First-principles data

## tetragonal ordered Mg0.5Zn0.5Te (No. 122), light: 450, lifetime: 1, gap: HSE06, bands: semilocal
AMSET (on r2SCAN's bands) results
electron mobility (μ_e) of the cell's absorber: 318.7 cm²/Vs
hole mobility in the cell: 36.6 cm²/Vs

## cubic CsBAsO4F (No. 198)
HSEsol results
formation energy: -2.17 eV atom⁻¹